Zr4Pd3CuPb4 (space group P-43m) was studied in r2SCAN, where its magnetic moment equals 0.00 μB per atom.
Within r2SCAN, tetragonal TlGa2AlAs4 (space group I-4) is found to have a bulk modulus of 66 GPa.
Within HSE06, hexagonal Na2O2 (space group P-62m) is found to have a calculated band gap of 3.98 eV.
Within r2SCAN, triclinic Be2Ga2V6O20·H2O (space group P1) is found to have a volume of 17.2 Å³ per atom.
orthorhombic YCoSi (space group Pnma) was studied in r2SCAN, where its magnetic moment equals 0.00 μB per atom.
monoclinic Cu2MgGeO4 (space group P2/m) was studied in HSE06, where its formation energy equals -1.55 eV per atom.
Within r2SCAN, Ba2MnWO8 (space group I-4) is found to have a volume of 16.3 Å³ per atom.
Within r2SCAN, the (110) surface of Zr2TiNi2 (space group Pnnm) (no spin) is found to have a work function of 3.36 eV.
Within HSE06, Be4ON2 (space group Fd-3m) is found to have a calculated band gap of 3.35 eV.
Within r2SCAN+rVV10, rhombohedral LiZnSnSbO6 (space group R3) is found to have a density of 6.11 g/cm³, an energy above competing phases of 50 meV/atom and a cohesive energy of 4.49 eV/atom.
Within r2SCAN, NiSiO3 (space group P21/c) is found to have a largest atomic moment of 1.67 μB, a magnetisation of 0.00 T and a lead of parallel spins over the best other order of -3 meV per magnetic atom.
Within r2SCAN, monoclinic RbMgBO3 (space group C2/m) is found to have a magnetic moment of 0.00 μB per atom.
Within r2SCAN+U, monoclinic CuGeO3 (space group P2_1/c) is found to have a shear modulus of 74 GPa and a Young's modulus of 194 GPa.
tetragonal Pd8CuAg5Hg2 (space group P4/mmm) was studied in RPBE, where its adsorption energy of O by RPBE equals 1.63 eV, its adsorption energy of OH by RPBE equals 0.73 eV and its adsorption energy of O less that of OH by RPBE equals 0.91 eV.
Within r2SCAN+rVV10, orthorhombic Cs2CuVS4 (space group Fddd) is found to have a density of 3.69 g/cm³, an energy above competing phases of -23 meV/atom and a cohesive energy of 4.10 eV/atom.
Within r2SCAN, trigonal Hf3Ti6Sn2C6Sb4 (space group P-31m) is found to have a volume of 17.1 Å³ per atom.